Crystal & Space group & System & Functional & Remark & Result \\
\hline
Al8 Cu4 La1 & #12 & cadmium at the aluminum position ($\mathrm{Cd_{Al}}$) (14-fold site), substitution level 1/16 & HSE06 & - & D(E) averaged from about 0.4 eV below to about 0.4 eV above E$_F$ 0.212 states/eV per atom \\
Bi1 Ga1 Sr4(010) & #15 & 14.7 Å thin film & HSE12 & doubtful: it includes the strain energy of another functional's geometry & surface energy per unit area 0.32 J/m^2 \\